At the r2SCAN on HSE06 geometries level, Si_B in hexagonal boron nitride (at the measured lattice, charge 0, spin 1/2, about C3v symmetry, nucleus: B with 3 N at 1.45 Å, 4.05 Å from the atom with the most spin, mean of 3 alike) (remark: in a test radical the isotropic part was over 25% off the all-electron value) shows a ¹¹B Fermi contact term A_iso of -0.16 MHz and a dipolar hyperfine coupling T of ¹¹B (A∥ = a_iso + 2T) of 0.45 MHz.